Calculated properties

(011) Mn2ZnN surface (space group Cmcm) by r2SCAN → workfunction 3.9 eV
(001) Zr2Ti2C3 surface (space group C2/m) by r2SCAN → workfunction 3.4 eV